{"formula": "rearranged form of amorphous Si3N4 with NH2 and NH, then modified (added HCl: 5.2 per nm²)", "case": "recoil ejection of NH4 from the surface, kick along the outward normal to the group NH4 as a whole, which has no covalent bonds to the surface and whose N lies 1.01 Å below the highest atom, 1.16 nm² cell at 0 K", "xc": "r2SCAN molecular dynamics", "remark": "not checked against measurements; a learned potential made the glass", "outward kinetic energy left to the NH4 once it has escaped (estimated after a recoil of 5.975 eV) [eV]": 0.24, "outward kinetic energy left to the NH4 once it has escaped (estimated after a recoil of 7.923 eV) [eV]": 2.25}